formula & case & functional & remark & overall energy barrier without zero-point correction [eV] \\
\hline
indiffusion of atomic boron at the aluminum/ruthenium-terminated RuAl(110) surface & 1.3 B atoms/nm², from the lowest-energy site within 2.15 Å below the surface to the lowest-energy site at a depth of 2.15–4.3 Å & RPBE on rescaled rev-vdW-DF2 geometries & not checked against measurements & 1.35 \\